Calculated properties

With DFT-LDA, we obtain for a neutral aluminum vacancy (next to 4 As) in Al3Ga2P3As2 [Cm] (30-atom cell) a computed energy separation between the highest filled and lowest empty states of 0.000 eV.
Calculations on a tellurium atom occupying an antimony lattice site (site 3 of 4) in potassium aluminum antimonide KAlSb4 [Pnma] (6.25% Te) with r2SCAN+D3(BJ) yield a computed energy separation between the highest filled and lowest empty states of 0.000 eV.
With DFT (r2SCAN), we obtain for a zinc atom occupying an indium lattice site in InGaAsBi [R3m] (1 in 7) a computed energy separation between the highest filled and lowest empty states of 0.000 eV.
With DFT (PBEsol), we obtain for the silver copper indium telluride AgCuIn2Te4 [I-4] a computed energy separation between the highest filled and lowest empty states of 0.028 eV.
Calculations on neutral selenium on the sulfur site (site 1 of 2) in ordered GaSe0.75S0.25 [P3m1] (48-atom cell) with PBE+D3(BJ) yield a computed energy separation between the highest filled and lowest empty states of 0.922 eV.
Calculations on neutral selenium on the tellurium site (next to 1 Ti and 2 Zr) in a sheet of ZrTiSe2Te2 (36-atom cell) with DFT (r2SCAN) yield a computed energy separation between the highest filled and lowest empty states of 0.020 eV.
With DFT (r2SCAN), we obtain for NaCl-type ScP a computed energy separation between the highest filled and lowest empty states of 0.000 eV.
Calculations on a silicon atom occupying a nitrogen lattice site (site 2 of 6) in indium aluminum nitride In2AlN3 [Cm] (4.17% Si) with DFT (PBEsol) yield a computed energy separation between the highest filled and lowest empty states of 0.000 eV.
With DFT (PBE), we obtain for In5AlN6 [R3] a computed energy separation between the highest filled and lowest empty states of 0.191 eV.
Calculations on an arsenic atom occupying a selenium lattice site (next to 4 Pb and 2 Sn) in lead tin selenide PbSn4Se5 [I4/mmm] (20% As) with DFT (r2SCAN) yield a computed energy separation between the highest filled and lowest empty states of 0.000 eV.
Calculations on the neutral tellurium self-interstitial in ordered Sn0.5Ge0.5Te [Pm] (24-atom cell) with SCAN yield a computed energy separation between the highest filled and lowest empty states of 0.000 eV.
Calculations on a vanadium atom occupying a titanium lattice site (site 1 of 3) in strontium lead titanium oxide SrPb2Ti3O9 [P4mm] (16.7% V) with hybrid DFT (HSE06) yield a computed energy separation between the highest filled and lowest empty states of 1.522 eV, a total spin moment m_s of the cell of 1 μB and a maximum local spin moment of 0.974 μB.